Calculations on SnNi6Mn in P-6m2 with r²SCAN yield a size of the spin moment per manganese atom with spin-orbit interaction included of 3.78 Bohr magnetons, a size of the spin moment per nickel atom with spin-orbit interaction included of 0.55 Bohr magnetons and a net μ_spin (SOC) of 6.79 μB per formula unit.